Calculated properties

We ran r²SCAN+rVV10 on a surface Si atom (bonded to 3 N, and to O of the adsorbate; 1.4 Å below the adsorbate-free surface's top heavy atom) beside reacted MeSO3H (split into CH3O3S (on Si) and H (on N)) on amorphous Si3N4 with areal densities of 4.3 × 10¹⁴ NH2/cm² and 4.3 × 10¹⁴ NH/cm² (coverage 0.86 per nm²) (remark: one small patch, and a learned potential made the glass; the surface is metastable, as it has a lower form; other products may be lower) and found that its shortest bond length Si-N is 1.70 Å, its longest bond length Si-N is 1.71 Å and its bond length Si-O (to the adsorbate) is 1.72 Å.